Simulation summary

Task: estimate the transition-state theory on ωB97M-V//r2SCAN+rVV10 result for the reaction Si2H6(g) + H* → SiH3* + SiH4(g) (exchange with a surface group; the molecule's Si atom gives one of its own H atoms to the leaving group, and takes the surface's) at a surface Si atom on H-covered Si(001)-2×1, strained by −3.0% in its plane (2.22 nm² cell) (remark: not checked against measurements).
Answer: decadic logarithm of the rate per available site in 1/s, from the gas phase over the barrier, at 1 Torr and 400 °C -8.6, decadic logarithm of the rate per available site in 1/s, from the gas phase over the barrier, at 1 Torr and 600 °C -6.0, decadic logarithm of the rate per available site in 1/s, from the gas phase over the barrier, at 1 Torr and 800 °C -4.3, decadic logarithm of the rate per available site in 1/s, from the gas phase over the barrier, at 1 Torr and 1000 °C -3.1, log10 k (s⁻¹) for barrier crossing from the adsorbed state, 400 °C -0.9 and log10 k (s⁻¹) for barrier crossing from the adsorbed state, 600 °C 2.2